Computed values

r2SCAN+rVV10 predicts that monoclinic F5GeSe2 [#12] has an average volume per atom of 15.9 Å³ per atom.